crystal	symmetry	method	result
MoSeS	P-3m1	r²SCAN+rVV10	average volume per atom 19.5 A^3/atom
RaIn2P2	P63/mmc	r²SCAN+rVV10	total magnetic moment per atom 0.00 μB per atom
SrRh2P2	I4/mmm	PBEsol	ΔHf -1.00 eV atom⁻¹
CaMg2NiGe3	C2/m	r²SCAN, with independent particles	193 nm k value of the film 2.10; film refractive index at 193 nm 1.06; film thickness required to reach an optical density of 3 at 193 nm 53 nm